| formula | case | theory | remark | ¹⁷O C_Q [MHz] |
|---|---|---|---|---|
| low-density a-InGaZnO4 model with ρ = 5.53 g·cm⁻³ | O atom (bonded to 1 In, 2 Ga and 1 Zn at 1.88 to 2.23 Å), defect-free, quenched sample 2 | LAK on r²SCAN geometries | such values missed their lab check; a learned potential made the glass | 2.81 |